Ag5Mg2 (C2/c) / r²SCAN (remark: metallic, and in good metals electrons carry most of the heat) / bulk/shear modulus ratio: 3.18 / speed of sound (longitudinal): 3.88 km s⁻¹ / transverse speed of sound: 1.83 km s⁻¹ / average elastic wave velocity v_m: 2.06 km s⁻¹ / T_Debye: 235 K / minimum lattice thermal conductivity κ_min: 0.62 W/(m·K)
Au3MoV12 (Pmmm) / r²SCAN / mean Bader charge on vanadium atoms: 0.62 e / mean Bader charge on molybdenum atoms: -1.38 e / mean Bader charge on gold atoms: -2.04 e